DFT results

Within a hydrogen-like model (on r²SCAN+rVV10's band mass), In replacing Mg in tetragonal MgCd2ZnSe4 [I-4] (remark: a hydrogen-like estimate) is found to have a defect's donor level, below the conduction-band bottom of 0.03 eV and a defect's deepest level, from the nearer band edge of 0.03 eV.
An Ag interstitial in β-FeP4 was studied in r²SCAN, against HSE06's band edges, where its defect's donor level, below the conduction-band bottom equals 0.44 eV, its defect's acceptor level, above the valence-band top equals 1.29 eV and its defect's deepest level, from the nearer band edge equals 0.44 eV.